{"compound": "Tl2HgSiSe4", "space_group": "I-42m", "method": "r2SCANh", "volume [Å3/atom]": 27.6}
{"compound": "barium arsenate", "space_group": "R-3m, No. 166", "method": "HSE06", "calculated band gap [eV]": 6.28}
{"compound": "uranium dodecaboride", "space_group": "Fm-3m, No. 225", "method": "r²SCAN", "density [g/cm^3]": 5.91, "signed distance to the hull of all other phases (positive above) [meV/atom]": -62, "cohesive energy (E_coh) [eV per atom]": 6.41, "DOS at E_F [per eV per atom]": 0.24, "experiment": "density 5.85 g/cm³ (cubic, theoretical density)"}
{"compound": "scandium bismuth selenide (Sc2BiSe)", "space_group": "P-6m2, No. 187", "method": "r2SCAN+rVV10, for the best-conducting or the mean polarisation", "remark": "above a zero of ε1 at 0.86 eV that is too damped to count", "lowest plasmon energy (best-conducting or mean polarization) [eV]": 16.63}